At the r2SCAN meta-GGA level, magnesium hexafluorostannate in R$\bar{3}$, rhombohedral shows a bulk modulus of 22 GPa.
According to r2SCAN meta-GGA, RhTa$_8$ in I4/mmm, tetragonal has a colour CIELAB (L*) of 81, a colour CIELAB (a*) of 2, a colour CIELAB (b*) of 6 and a colour CIELAB (C*) of 6.
According to HSE06 hybrid DFT, HfCrNaO$_4$ in Imma, orthorhombic has a calculated band gap of 4.59 eV.
At the r²SCAN+rVV10 shifted to the HSE06 gap level, LaPbCsO$_3$ in P2$_1$/m, monoclinic shows an onset of direct absorption at 1 per μm of 3.87 eV, a calculated onset above band gap of 0.11 eV, an onset of direct absorption at 10 per μm of 4.36 eV, a direct absorption at 589 nm of 0.00 per μm and an efficiency of an ideal solar cell 0.5 μm thick by direct absorption of 0.1 %.